At the r²SCAN+rVV10 level, a Hf atom (in C7H12HfNO; bonded to N, O and 5 C, and to 2 O of the surface) of the adsorbed product of the step O-Hf(C5H5)(NMe2)2* + H2O → O-Hf(C5H5)(NMe2)(OH)* + HNMe2 (earlier: HfCp(NMe2)3 binds at O-H and loses NMe2 as HNMe2) on a-Ta2O5 with OH coverage of 4.7 nm⁻² (coverage 0.79 × 10¹⁴ cm⁻²) (remark: one small patch, and a learned potential made the glass; the surface is metastable, as it has a lower form; the product may have lower forms) shows a bonded Hf–N distance of 2.05 Å, a bonded Hf–O distance of 2.08 Å, a shortest Hf-C bond distance of 2.49 Å, a maximum bond distance r_max(Hf–C) of 2.53 Å, a distance from Hf to the nearest surface O atom of 2.07 Å and a distance from Hf to the farthest surface O atom bonded to it of 2.17 Å.
According to HSE06 (partly with r²SCAN force constants) + T-matrix, a substitutional Ga atom in cubic diamond (C) (defect charge of -1) (remark: not checked against measurements) has a lowest-lying phonon scattering resonance frequency, phase-shift derived, sharp or broad of 8.5 THz.